Calculated properties

We ran LAK on r2SCAN geometries on bismuth-doped InP (F-43m) with a dopant concentration of 3.1×10²⁰ atoms/cm³ (1.56% of the phosphorus replaced) (periodically repeated neutral impurity, at the pure host's r2SCAN+rVV10 lattice constants, SOC not included) (remark: not checked against measurements) and found that its conduction band velocity renormalization v/v_undoped at the nominal Fermi level for one electron per dopant (corrected for Brillouin-zone folding) is 1.01, its spectral weight of the unfolded conduction band at the level corresponding to one electron per dopant is 98 %, its site-projected CB weight on Bi (at the filling level for 1 electron/dopant) is 0.3 % and its wavefunction weight of the undoped conduction band on the replaced atom, at the nominal Fermi level for one electron per impurity atom is 0.6 %. We ran PBEsol on rescaled r2SCAN geometries (VASP) on Bi on Sb's site at the antiphase boundary on (110) in GaSb (gallium(III) antimonide) (space group F-43m, #216) (defect charge of 0) (remark: not checked against measurements) and found that its E_seg at the site nearest the fault plane, negative for binding is -0.061 eV. When a Zn atom (bonded to 4 O at 1.81 to 2.16 Å) in amorphous Ga-Zn-O with Ga:Zn = 2:1 (defect-free quenched configuration #2) is calculated with HSE06 on r2SCAN geometries (remark: such values missed their lab check; a learned potential made the glass), the ⁶⁷Zn quadrupole coupling constant (C_Q) is -44.7 MHz. When chlorotrimethylsilane adsorbed on OH-terminated amorphous HfO2 (6.7 OH nm⁻²) (in-plane cell area 1.19 nm², pressure of the gas 10 Pa) is calculated with transition-state theory on HSE06-D3(BJ)//r2SCAN+rVV10 (remark: not checked against measurements; one patch of a glass that a learned potential made), the log10 of the equilibrium site occupancy (fraction of sites) by the intact molecule at 250 °C, neglecting reactions is -3.1. When the gas-phase reaction Ti(CF3)Cl3 → TiCl3 + CF3 is calculated with a collision-limit estimate on r2SCAN-D4//PBE0-D3(BJ) (remark: not checked against measurements), the upper bound on log10(k∞/s⁻¹) at 200 °C is -3.4, the upper bound on log10(k∞/s⁻¹) at 300 °C is 0.5 and the upper bound on log10(k∞/s⁻¹) at 400 °C is 3.3. We ran ωB97M-V//PBE0-D3(BJ) on the gas-phase reaction SiH(NMe2)3 → SiH2(NMe2)2 + MeN=CH2 (remark: not checked against measurements) and found that its reaction enthalpy ΔHr at T = 298 K is 166.4 kJ/mol, its Gibbs free energy of reaction at 298 K and 1 bar is 113 kJ/mol, its Gibbs free energy of reaction at 500 K and 1 bar is 76 kJ/mol and its Gibbs free energy of reaction at 700 K and 1 bar is 39 kJ/mol. We ran LC-ωPBE-D3(BJ)/SMD//B3LYP-D4 with no outer waters on the reaction [In(H2O)6]³⁺ + C7H4O3²⁻ ⇌ [In(C7H5O3)(OH)(H2O)4]⁺ + H2O in aqueous solution (ligand, in any protonation state: salicylate) (remark: the same calculation in ωB97M-V/SMD missed its lab check; the method's mean absolute error on like measurements is 8.8 log units) and found that its log10 of the stability constant at 25 °C is 29.6. When H2 adsorbed on amorphous Si3N4 with 4.3 NH2 and 4.3 NH per nm², carrying the product of Ru(chd)(CO)3 → Ru(chd)(CO)2* + CO (in-plane cell area 1.16 nm², pressure of the gas 10 Pa) is calculated with transition-state theory on HSE06-D3(BJ)//r2SCAN+rVV10 (remark: not checked against measurements; one patch of a glass that a learned potential made; the slab has a lower form), the log10 of the equilibrium site occupancy (fraction of sites) by the intact molecule at 250 °C, neglecting reactions is -7.0. We ran PBEsol (partly with r2SCAN force constants) + T-matrix and Boltzmann transport on a Mg atom occupying a B lattice site (MgB) in BN (boron nitride) (space group F-43m, #216) (1 × 10^20 defects per cm^3, each with charge +1 and 2 unpaired electrons, no phonon scattering by free carriers) (remark: the same calculation in r2SCAN missed its lab check on dopants that give free carriers; leaves out scattering by the defect's spin or reorientation; rough, as its spin state depends on the k-points) and found that its lattice thermal conductivity κL at room temperature in the mass-only approximation for defect scattering is 614 W/m-K. We ran ωB97M-V//r2SCAN+rVV10 on the reaction AlCl3(NH3)2* + 3 H* (on O) → Al vacancy holding 3 H + AlCl3(NH3)2(g) at a top Al atom (originally bonded to 3 O) on clean α-Al2O3(0001) surface (cell area 1.37 nm²) (remark: not checked against measurements; a state may be metastable) and found that its ΔE_des of the etch product is 3.20 eV. We ran HSE06 on Ga on Si's site next to a vacancy of Si in diamond cubic Si (space group Fd-3m) (charge 0, spin 1/2, about Cs symmetry, nucleus: Si with 4 Si at 2.36 Å, 3.83 Å from the atom with the most spin) (remark: the isotropic part lacks core polarization) and found that its ²⁹Si principal hyperfine coupling constant (smallest in magnitude) is -20.5 MHz, its intermediate-magnitude principal value of the ²⁹Si hyperfine tensor is -21.3 MHz and its largest-magnitude principal value of the ²⁹Si hyperfine tensor is -33.7 MHz. We ran transition-state theory on optB88-vdW//r2SCAN+rVV10 on (2,4-dimethylpentadienyl)(ethylcyclopentadienyl)ruthenium adsorbed on a full inhibitor layer of butylphosphonic acid (bound by BuPO3H2 + OH* → PC4H10O3* + H2O; 0.7 per nm²) on methylated amorphous SiO2 (a model of SiOCH), with 2.8 Si-CH3 and 1.4 OH per nm² (1.45 nm² cell, gas at 10 Pa) (remark: not checked against measurements; one patch of a glass that a learned potential made; the slab may have a lower form; with estimated vibrations) and found that its log10 of the equilibrium site occupancy (fraction of sites) by the intact molecule at 250 °C, neglecting reactions is -5.0.